| Crystal | Case | Method | Remark | Smallest eigenvalue of the static dielectric tensor | Intermediate principal component of the diagonalized static dielectric tensor | ε_static (largest eigenvalue) |
|---|---|---|---|---|---|---|
| perovskite SrTiO3 with 1 Mg for Ti and 2 La for Sr in 4 formula units | lowest arrangement found, stress-free, space group P1, pseudocubic axes a ≤ b ≤ c, single domain at 0 K and fixed strain | DFT (PBEsol) | the same calculation in r2SCAN+rVV10 missed its lab check; the cell is polar, so this may be a frozen ferroelectric's response; omits the quantum motion that keeps real SrTiO3 non-polar | 58.3 | 60.9 | 151 |
| layered Ruddlesden-Popper perovskite Sr3Ti2O7 | (001) film at +2% biaxial strain, space group Fmm2, the ideal Ruddlesden-Popper cell's axes a ≤ b, single domain at 0 K and fixed strain | r2SCAN+rVV10 with PBEsol's Born charges and ε∞ | this method missed its lab check; functionals give different space groups; the cell is polar, so this may be a frozen ferroelectric's response | 23.6 | 91.1 | 179 |
| TiO2 in the rutile structure with Mg on 1 of the Ti sites and 1 O site left vacant in 8 formula units | most stable structure found, P1 symmetry, monodomain (101) film epitaxially constrained to IrO2, axes referred to ideal rutile, evaluated at fixed strain and 0 K | DFT-LDA | the same calculation in r2SCAN+rVV10 missed its lab check; for one orientation of the dopants; the cell is polar, so this may be a frozen ferroelectric's response; undoped rutile TiO2 comes out much too soft | 53.7 | 62.4 | 79.2 |
| 4-formula-unit SrTiO3 perovskite supercell with 3 Ba substituted for Sr | lowest arrangement found, (110) film clamped to the lattice of SrRuO3, space group Pmm2, pseudocubic axes a ≤ b, single domain at 0 K and fixed strain | DFT-LDA | the same calculation in r2SCAN+rVV10 missed its lab check; for one orientation of the dopants; the cell is polar, so this may be a frozen ferroelectric's response; omits the quantum motion that keeps real SrTiO3 non-polar | 89.5 | 111 | 163 |